With r2SCAN meta-GGA, we obtain for orthorhombic calcium zirconium oxide (Cmcm, orthorhombic) (300 K) a frequency below which heat is carried in 100 nm grains (50%) of 129 cm-1 and a frequency below which heat is carried in 100 nm grains (90%) of 329 cm-1.
With r²SCAN+U, we obtain for MnFeGaO4 (Imma) (at 300 K) a frequency below which heat is carried in 100 nm grains (50%) of 90 cm-1 and a frequency below which heat is carried in 100 nm grains (90%) of 246 cm-1.
With r2SCAN meta-GGA, we obtain for triclinic ordered Hf0.875Zr0.125O2 (P-1, triclinic) (600 K) a frequency below which heat is carried in 100 nm grains (50%) of 78 cm-1 and a frequency below which heat is carried in 100 nm grains (90%) of 410 cm-1.
Calculations on CaO2 (Pna21) (at 300 K) with r2SCAN meta-GGA yield a frequency below which heat is carried in 100 nm grains (50%) of 127 cm-1 and a frequency below which heat is carried in 100 nm grains (90%) of 258 cm-1.
Calculations on orthorhombic CuFeO(PO4) (Pnma, orthorhombic) (600 K) with r²SCAN+U yield a frequency below which heat is carried in 100 nm grains (50%) of 76 cm-1 and a frequency below which heat is carried in 100 nm grains (90%) of 254 cm-1.
With r2SCAN meta-GGA, we obtain for monoclinic Cs3AlO3 (P2_1/c, monoclinic) (300 K) a frequency below which heat is carried in 100 nm grains (50%) of 29 cm-1 and a frequency below which heat is carried in 100 nm grains (90%) of 309 cm-1.
Calculations on hexagonal La3MnGaSe7 (P6_3, hexagonal) (300 K) with r²SCAN+rVV10 yield a frequency below which heat is carried in 100 nm grains (50%) of 35 cm-1 and a frequency below which heat is carried in 100 nm grains (90%) of 100 cm-1.
With r2SCAN meta-GGA, we obtain for monoclinic CaGe4O9 (C2, monoclinic) (300 K) a frequency below which heat is carried in 100 nm grains (50%) of 88 cm-1 and a frequency below which heat is carried in 100 nm grains (90%) of 309 cm-1.